Simulation summary

* triclinic Mg1 S3 Ti1 (P1): MACE-MPA-0 (machine-learned potential) energy of formation -1.23 eV per atom
* orthorhombic Co1 Mn1 Sc1 (Amm2): MACE-MPA-0 (machine-learned potential) energy of formation -0.28 eV per atom
* trigonal Be1 O4 Zn3 (P3m1): DFT-PBE (remark: doubtful: it includes the strain energy of another functional's geometry) energy of formation -1.70 eV per atom
* orthorhombic Au3 Se2 Ta1 Te2 (Cmm2): DFT-PBEsol energy of formation -0.24 eV per atom
* orthorhombic Ir1 Ni1 Si2 (Pmn2$_{1}$): WC (remark: doubtful: it includes the strain energy of another functional's geometry) energy of formation -0.67 eV per atom
* Ca2SiO4 (P63mc): SevenNet-0 (machine-learned potential) energy of formation -2.89 eV per atom [experimental value: Ca2SiO4 (β (larnite), P21/c): formation enthalpy = -2255 kJ/mol (298.15 K)]
* δ-WN (P-6m2): AM05 energy of formation -0.39 eV per atom [experimental value: formation enthalpy = -24.5 kJ/mol (δ, WC-type, 298 K)]
* trigonal Ge2 Pb1 Si1 (P3m1): PET-OMat-S (machine-learned potential) energy of formation 0.25 eV per atom